Computed values

[r2SCAN] Zn2SeTe (I-42m): directionally averaged hole effective mass (harmonic mean) = 0.255 m_0
[r2SCAN] HfNbTi2O8 (Pmm2), neutral O vacancy (site 6 of 8), 24-atom cell, from the pure elements: defect formation enthalpy ΔH_f = 6.09 eV